The recoil ejection of SiH from the surface of β-Si3N4(0001) with 6.0 Si-H and 6.0 NH per nm² (kick along the outward normal to the group SiH as a whole, which has 3 Si-N bonds to the surface and whose Si lies 1.16 Å below the highest atom, 1.50 nm² cell at 0 K) was studied in r²SCAN molecular dynamics (remark: not checked against measurements), where its outward kinetic energy left to the Si(NH) once it has escaped (estimated after a recoil of 20.45 eV) equals 0.73 eV and its outward kinetic energy left to the SiH once it has escaped (estimated after a recoil of 23.57 eV) equals 5.22 eV.